Simulation summary

crystal	space group	case	method	remark	result
Bi₂FeBa₃O₉	P3̄m1	under an applied pressure of 6 GPa	DFT (r2SCAN)	-	volumetric change -4.007 %
TlRb₂NaF₆	R3̄	(0001) in-plane biaxial strain of -0.75%	DFT (PBEsol)	-	E(ε) − E(0) 0.380 meV per atom; average in-plane stress (tensile positive) -0.476 GPa
Sn2S2SeTe	P3m1	on the lattice of Zr2S2SeTe	r2SCAN+rVV10	-	mean density of states in a window of roughly ±0.2 eV centred on E_F 0.193 states/eV per atom
GaZn₂Rh₆Hf₃	Immm	-	r2SCAN+rVV10	-	mean density of states in a window of roughly ±0.4 eV centred on E_F 0.436 states/eV per atom
Ti₄C₂SbAs	P6̄m2	-	optB88-vdW	-	heat of formation -0.85 eV per atom
ordered InSe₀.₇₅S₀.₂₅	R3m	+1% [112̄0] uniaxial strain, lateral dimensions fixed	TM	-	calculated bandgap 0.66 eV
Ga2Al2BiSb3	C2	-	DFT (PBEsol)	-	B_0 50 GPa
Mo₅Ta₄	P3̄m1	-	DFT (r2SCAN)	-	density 13.44 g/cm³; average nearest-neighbour interatomic distance 2.730 Å; unit cell dimension a 4.521 Å; lattice parameter c 8.401 Å; mean first-shell distance at the Mo site 2.871 Å
Lu2Te3	P21/m	-	DFT (PBEsol)	-	softest optical mode frequency at q = 0 (negative if unstable) 37.66 cm⁻¹
CdPbCaO₂Cl₂	Cm	-	DFT (PBEsol)	-	CBM effective mass 0.86 m₀
Pt₂Nb₃V₃	R32	-	LAK	-	calculated bandgap 0.00 eV
SnPbS₂	P6₃mc	-	rVV10	doubtful: it relaxed to a cell whose proportions differ from the given one's by over 8%; without LO-TO splitting	maximum zone-center phonon frequency (no LO-TO splitting) 272 cm⁻¹
FeLiO₆Cl	P312	-	PBE0	-	largest single-site spin moment (m_max) 1.793 μB
ordered K₀.₅Rb₀.₅Au	P4/mmm	-	DFT (r2SCAN)	-	heat of formation -0.31 eV per atom
CuRh₂W	I4/mmm	-	BLYP	-	calculated bandgap 0.00 eV
Th₂NAsO	P3m1	(0001) in-plane biaxial strain of +0.5%	DFT (r2SCAN)	-	static ε_r 25.3